harmonic transition-state theory on RPBE//rev-vdW-DF2 predicts that the reaction ZrBr* + H* → Zr* + HBr* on Al-terminated D023-ZrAl3(110) (remark: a lower minimum lies just before the saddle) has a lg(k_f/s⁻¹) at 200 °C, site-normalised, unit coverages of -13.9, a lg(k_f/s⁻¹) at 300 °C, site-normalised, unit coverages of -9.0 and a lg(k_f/s⁻¹) at 400 °C, site-normalised, unit coverages of -5.6.
ωB97X-D3(BJ) predicts that the ReF₆ + AlH(CH₃)₂ → ReHF₅ + Al(CH₃)₂F TS (ligand exchange, gas phase) (doublet path, step 2 of 2) has an aluminum–fluorine distance for the bond that the reaction forms of 1.75 angstrom and a Mayer bond order of the new Al–F bond made by the reaction of 0.75.
DD-PBE0 on HSE06 geometries gives iridium on the titanium site (Ir_Ti) in rutile titanium dioxide (P4₂/mnm) (charge 0, spin 1/2, about C2h symmetry, nucleus: O with 2 Ti at 1.91 to 1.95 Å and 1 Ir at 2.02 Å, 2.02 Å from the atom with the most spin, mean of 2 alike) a ¹⁷O isotropic hyperfine coupling constant of -0.76 MHz, a ¹⁷O dipolar hyperfine coupling T (A∥ = a_iso + 2T) of -1.50 MHz, an e²qQ/h for ¹⁷O of -5.05 MHz and a N↑ − N↓ in the atom's Voronoi cell of 0.005 electrons.
ωB97M-V/SMD//B3LYP-D4 predicts that the second transition state in the aqueous cleavage of the Ga-N bond of Ga(OH)F(H2O)-NHGa(OH)2(H2O) (a cluster model of GaN) by HF with H3O⁺ (3 further explicit waters, etchant at 1 mol/L, its parts already together, a path on which the metal first binds the new group; at this point: Ga-N breaks and H transfer) has a WBI of the Ga–N bond to the leaving group of 0.12, an intrinsic atomic orbital partial charge on the central gallium atom of 1.42 e and a charge of the departing N atom in the intrinsic atomic orbital basis of -0.98 e.
r²SCAN predicts that SiC (P63mc) (wurtzite structure, in shear on (0001) along [2-1-10], other stresses relaxed) has an initial shear modulus of 166 GPa.
r²SCAN gives a Ga atom (bonded to 4 O at 1.83 to 1.92 Å) in amorphous Ga-Zn oxide (Ga:Zn = 1:2) (defect-free, quenched sample 3) (remark: such values missed their lab check; a learned potential made the glass) a nuclear quadrupole coupling constant C_Q of ⁷¹Ga of 11.5 MHz and an electric-field-gradient (EFG) asymmetry η of 0.62.
HSE06 predicts that N on O's site with added H near the interface of amorphous HfO2 on amorphous InGa3Zn2O8 (0.6 Å into the amorphous InGa3Zn2O8 from interface 1) (remark: one site in one model; shallow levels aren't counted; the passivant doesn't stay bonded at the defect; includes a wider rearrangement of the stack; a more oxidized form may be more stable) has a lowest-formation-energy charge state with the Fermi level at the valence band edge of amorphous InGa₃Zn₂O₈ of 6 e and an equilibrium defect charge in the n-type limit, E_F = E_C of amorphous InGa₃Zn₂O₈ of 0.00 e.
r²SCAN+rVV10 gives a Si atom (bonded to 2 H and 2 N) of intact adsorbed SiH2(NHtBu)2 on fluorinated (1̄11) facet of m-HfO₂ (θ_F = 18.3 nm⁻²) (adsorption density 0.76 nm⁻²) (remark: the surface is metastable, as it has a lower form; a bond of the surface opens) a length of the shortest silicon–hydrogen bond of 1.48 angstrom, a largest bonded Si–H distance of 1.57 angstrom, a length of the shortest silicon–nitrogen bond of 1.68 angstrom, a largest bonded Si–N distance of 1.70 angstrom and a height above the topmost non-hydrogen atom of the adsorbate-free surface of 1.3 angstrom.
r²SCAN+rVV10 predicts that a gain peak (mostly the antisymmetric C-H stretch of CH3 bonded to Si) in the infrared difference spectrum (after less before, reacting groups only, field normal to the surface, 20 cm-1 line width) of the step O-H* + SiMe3(NMe2) → O-SiMe3* + HNMe2 on AlN(101̄0) passivated with one OH group on every outermost Al and one H atom on every outermost N (cell covering 0.9 square nanometres) (remark: not checked against measurements; the product may have lower forms) has an IR intensity gained per cell (single-line equivalent at equal height) of 18 km/mol.
PBEsol on rescaled r²SCAN geometries predicts that the Ti-N pair (Ti on Ru's site and interstitial N) in Ru (P63/mmc) (96-site supercell) (remark: not checked against measurements) has a maximum binding energy among the configurations examined (attraction positive) of 0.924 eV.
r²SCAN gives the Al-Cl pair (Al on Mo's site and Cl on Mo's site) in Mo (Im-3m) (108-site supercell, 2.85 Å apart, on lattice sites 3.15 Å apart, sharing 4 host neighbours) a change in relaxation volume upon pair formation of 0.1 Å3, a maximum host-atom displacement of 0.05 angstrom, an Al Bader charge of 1.02 e, a minimum Al-Mo distance of 2.70 angstrom, a displacement of Al from the ideal lattice site of 0.14 angstrom and a Cl Bader charge of -0.82 e.
r²SCAN+rVV10 gives the reaction O-H* + SiCl4 → O-SiCl3* + HCl (first ligand exchange) on hydroxylated w-ZnO(0001) with 5.6 bridging OH nm⁻² (calculated in a cell of 1.08 square nanometers) (remark: other bonds change too; the polar slab has an unscreened field) a highest occupied orbital energy E_HOMO of the reacted slab (vacuum level at zero, any gaseous product desorbed) of -5.20 eV, a slab LUMO energy relative to vacuum after the reaction step (any gaseous product removed) of -3.61 eV and a change in outward dipole moment per cell from the pre-reaction to the post-reaction surface (any gaseous product removed) of -0.59 e Å.
ωB97M-V//ωB97X-D3(BJ) predicts that the gas-phase ion-pair formation e⁻ + Me2S2 → SMe⁺ (rearranged) + SMe⁻ + e⁻ (parent molecule: dimethyl disulfide) (remark: not checked against measurements) has a thermodynamic threshold (T = 0 K) of 8.79 eV.
ωB97M-V/SMD//B3LYP-D4 gives H₂O₂-induced Ge-O bond rupture in Ge(OH)F₂-OSiH₃ in water, without breaking the O-O bond of H₂O₂, a cluster model of SiGe's oxide (associative pathway, 3 additional explicit waters, etchant concentration 1 mol/L) (remark: this method missed its lab check; another of the molecules may react from a side branch more easily) a contribution of the gas-phase electronic energy to Δ‡G at T = 25 °C of 94.8 kJ/mol, a contribution of implicit solvation to the free energy of activation at 25 °C of -59.4 kJ/mol, a zero-point energy contribution to the Gibbs free energy of activation at 25 °C of -5.2 kJ/mol, a thermal enthalpy correction to ΔG‡ (excluding ZPE) at 25 °C of -1.8 kJ/mol and a −TΔ‡S (25 °C) of 5.2 kJ/mol.
rev-vdW-DF2 predicts that MoOCl4 adsorbed on Si-terminated Mo3Si(110) precovered with 5.9 CH3 per nm² (1.35 nm² cell) (remark: this method missed its lab check on clean surfaces; the layer rearranges into a higher form than its reference, and a lower one may exist) has an adsorption energy E_ads (negative = bound) of -2.34 eV and a change in E_ads with respect to the pristine surface (positive = less strongly bound) of 1.14 eV.
rev-vdW-DF2 predicts that the band of the O-H stretch of OH bonded to Si (the higher in wavenumber of 2 such; one mode per cell) at the reacting site after the step O-HfCl3* + Me2NNH2 → O-HfCl2(NHNMe2)* + HCl (earlier: HfCl4 binds at O-H and loses Cl as HCl) on α-cristobalite SiO2(101) with 4.9 single silanols per nm² (1.6 nm² cell) (remark: such values missed their lab check in r2SCAN+rVV10; the product may have lower forms) has a harmonic vibrational frequency of 3720 cm-1.